Crystal, Symmetry, System, Theory, Smallest HSE06 direct gap between the first and second conduction bands near the band edge (up to 5 eV) [eV]
RhSCl, P6_3mc, carriers: electrons, HSE06, 0.13